First-principles data

| compound | case | functional | mean distance from B to 2 N neighbours (for the defect's B) [Å] |
|---|---|---|---|
| AlN | N vacancy defect neighboring B on the Al site (VN–BAl), charge state -1, C1 symmetry | PBEsol at r2SCAN's lattice | 1.535 |